Q: What does PBEsol give for Cd substituting for Pd in Hf2PdCu2 (P4/mbm) (1 in 6)?
A: The density of states N(E) averaged over approximately EF ± 0.4 eV is 0.780 states/eV per atom.

Task: estimate the r2SCAN+D3(BJ) result for In2Al2Te5S (Cm).
Answer: hole effective mass (harmonic mean over directions) 0.520 m0, arithmetic mean of the Voigt and Reuss shear moduli 13.48 GPa, E_VRH 34.53 GPa, excess enthalpy over a mechanical mixture of Cmc21 InAlS3 and Cmc21 InAlTe3 35.80 meV per atom and isotropic Poisson ratio (VRH) 0.281